compound  symmetry  case  theory  remark  result
HfVS4  P-3m1  Ti substituting for V, 1 in 6  rVV10  doubtful: the cell isn't fully relaxed  substitution energy E$_{sub}$ -1.5 eV
Zn6SSe2Te3  P3m1  neutral Zn vacancy (site 1 of 6), 36-atom cell, from the pure elements  MACE-MPA-0 (machine-learned potential)  -  E$_{form}$ 1.8 eV